DFT results

As9 Cs5 Cu15 O40 Rb10 Sb1 (Cm, no. 8); HSE06; calculated band gap in the presence of spin-orbit coupling 1.41 eV
Bi7 O32 Sr1 V8 (P1, no. 1); HSE06; calculated band gap in the presence of spin-orbit coupling 1.19 eV
Ag31Au(SO4)8Te8 (R3); r2SCANh; calculated band gap in the presence of spin-orbit coupling 1.59 eV; crystal density 6.62 g cm⁻³; energy above the convex hull of competing phases 11 meV/atom
Al23 Ge2 N36 Y11 (P1, no. 1); r2SCANh; calculated band gap in the presence of spin-orbit coupling 2.26 eV; energy above the convex hull of competing phases 116 meV/atom
KTlAl2As4S10 (P1); HSE06; calculated band gap in the presence of spin-orbit coupling 2.61 eV
Hf3SnO2(AsO4)4 (C2/m); HSE06; calculated band gap in the presence of spin-orbit coupling 4.96 eV
Al3 I12 Y1 (R3c, no. 161); HSE06; calculated band gap in the presence of spin-orbit coupling 2.32 eV
Al4 As7 In4 Sb1 (P222₁, no. 17); HSE06; calculated band gap in the presence of spin-orbit coupling 1.17 eV
Ca12Ga8Al3Si12AsN36 (P1); HSE06; calculated band gap in the presence of spin-orbit coupling 3.56 eV
O21 Sn1 Ta3 Y8 (C2, no. 5); r2SCANh; calculated band gap in the presence of spin-orbit coupling 2.44 eV; crystal density 6.48 g cm⁻³; energy above the convex hull of competing phases 47 meV/atom
Ga7RhTi8O28 (P1); HSE06; calculated band gap in the presence of spin-orbit coupling 2.86 eV; energy above the convex hull of competing phases 113 meV/atom
CuAu7(SeO3)8 (P-1); HSE06; calculated band gap in the presence of spin-orbit coupling 1.81 eV
Cd1 N40 Sn20 Zn19 (P-4, no. 81); HSE06; calculated band gap in the presence of spin-orbit coupling 1.12 eV; crystal density 6.59 g cm⁻³; energy above the convex hull of competing phases 55 meV/atom
As4 Cd1 Hg1 O12 (C2/m, no. 12); HSE06; calculated band gap in the presence of spin-orbit coupling 2.94 eV
Br1 Cs6 F35 Nb1 Ta5 (P1, no. 1); HSE06; calculated band gap in the presence of spin-orbit coupling 4.81 eV
Ag4 Al7 Ga1 Na4 O16 (P1, no. 1); HSE06; calculated band gap in the presence of spin-orbit coupling 3.15 eV; crystal density 4.23 g cm⁻³; energy above the convex hull of competing phases 22 meV/atom
Gd15 O24 Pb1 (P1, no. 1); HSE06; calculated band gap in the presence of spin-orbit coupling 2.46 eV
Ga8 Mg7 S8 Se12 Sn1 (Pc, no. 7); HSE06+D3; calculated band gap in the presence of spin-orbit coupling 0.64 eV
Li23CuHf12O36 (C2); HSE06; calculated band gap in the presence of spin-orbit coupling 3.85 eV
In15 Mo8 O48 Rh1 (Cmm2, no. 35); r2SCANh; calculated band gap in the presence of spin-orbit coupling 1.45 eV; crystal density 6.42 g cm⁻³
Ga15 Ir1 O40 Sn7 Ti1 (P1, no. 1); r2SCANh; calculated band gap in the presence of spin-orbit coupling 1.62 eV; energy above the convex hull of competing phases 93 meV/atom
Bi1 Ir1 La12 Mg6 O36 Pt4 (P-1, no. 2); HSEsol; calculated band gap in the presence of spin-orbit coupling 2.18 eV; crystal density 8.05 g cm⁻³; energy above the convex hull of competing phases 15 meV/atom
B8 Ba1 S16 Sr3 (P222, no. 16); HSE06; calculated band gap in the presence of spin-orbit coupling 3.40 eV
Ag15Ge2P15N32 (P1); r2SCANh; calculated band gap in the presence of spin-orbit coupling 2.56 eV; crystal density 6.24 g cm⁻³; energy above the convex hull of competing phases 142 meV/atom
CuV13Mo14O77 (P1); HSE06; calculated band gap in the presence of spin-orbit coupling 1.95 eV
C16 Ca7 O48 Os1 Zn8 (R-3, no. 148); HSE06; calculated band gap in the presence of spin-orbit coupling 2.63 eV
As8 P24 Sn15 Ti1 Zn16 (P1, no. 1); r2SCANh; calculated band gap in the presence of spin-orbit coupling 1.51 eV; crystal density 4.75 g cm⁻³; energy above the convex hull of competing phases 22 meV/atom
RbAc6P5Te2 (R-3m); HSE06; calculated band gap in the presence of spin-orbit coupling 0.60 eV; energy above the convex hull of competing phases 27 meV/atom
Ga12 P11 Sb1 (Cm, no. 8); HSE06; calculated band gap in the presence of spin-orbit coupling 1.27 eV
Mg5 O78 Os1 Te36 (P3, no. 143); HSE06; calculated band gap in the presence of spin-orbit coupling 1.06 eV
Cu1 Ga4 Li3 O24 Si8 (P1, no. 1); HSE06; calculated band gap in the presence of spin-orbit coupling 3.39 eV
Ca15LaHf15AsO48 (P1); HSE06; calculated band gap in the presence of spin-orbit coupling 4.32 eV